Cd1 Lu1 Zn1 Zr1 (I4/mmm, no. 139)
functional: DFT (r2SCAN)
lowest optical phonon frequency at Γ (imaginary shown as negative): 75.52 cm⁻¹

Cu3PtNi2 (P3m1)
functional: PET-OMat-S (machine-learned potential)
bulk modulus B: 176 GPa

Mg1 Ti5 (P-6m2, no. 187)
functional: DFT (r2SCAN)
a: 2.955 Å
c-axis lattice parameter: 14.29 Å
ρ: 4.051 g/cm³
mean nearest-neighbour distance: 2.841 Å

RuCuAl (I4mm)
functional: r²SCAN+rVV10
formation energy from the elements: -0.19 eV atom⁻¹

Cl6 Rb2 Se1 (Fm-3m, no. 225)
functional: DFT (r2SCAN)
computed minimum direct energy gap: 2.900 eV

ordered Sr0.5Ca0.5LaPt4 (C2/m, no. 12)
functional: r²SCAN+SOC
formation energy from the elements: -0.95 eV atom⁻¹

Ba2 O4 Si1 (I4/mmm, no. 139)
functional: HSE06+BSE
n at 589 nm including e–h interaction: 2.120
experimental value: Ba2 O4 Si1 (Pnma): refractive index = 1.81 (at 589 nm, least principal value)

Al1 Co1 Pt1 Ti1 (F-43m, no. 216)
functional: DFT (LDA)
remark: not the ground state; doubtful
formation energy from the elements: -0.78 eV atom⁻¹